DFT results

With GGA-PBE, we obtain for the (110) surface of MgLiSn in F-43m (6.7 Å film) a density of states N(E) averaged over approximately E_F ± 0.2 eV of 0.653 states/eV per atom.
With GGA-PBEsol, we obtain for monoclinic In3GaPAs2Sb in Pm, no. 6 a ΔE_mix vs. Pm Ga4PAs2Sb and Pm In4PAs2Sb of -4.393 meV per atom.